Hf₂TiRu in P4/mmm | MACE-MPA-0 (machine-learned potential) (remark: without LO-TO splitting) | ω_max(Γ) 208 1/cm
MgSi₂O₅ in Cmcm | MACE-MPA-0 (machine-learned potential) (remark: without LO-TO splitting) | ω_max(Γ) 885 1/cm
CdHg2Zn2S5 in R3m | Stillinger-Weber (force field) (remark: without LO-TO splitting) | ω_max(Γ) 447 1/cm
Al₂PAs in P-3m1 | PET-OMat-S (machine-learned potential) (remark: without LO-TO splitting) | ω_max(Γ) 403 1/cm
Li₇Nb₁₂S₂₄ in P-1 | r²SCAN (remark: without LO-TO splitting) | ω_max(Γ) 410 1/cm
Cd2AlO4 in I4/mmm | SevenNet-l3i5 (machine-learned potential) (remark: without LO-TO splitting) | ω_max(Γ) 707 1/cm
Cs₂ZrClBr₅ in I4mm | PET-OMat-S (machine-learned potential) (remark: without LO-TO splitting) | ω_max(Γ) 287 1/cm
Mn₂IrNi₃Ga₂ in P-4m2 | DFT-LDA (remark: without LO-TO splitting) | ω_max(Γ) 282 1/cm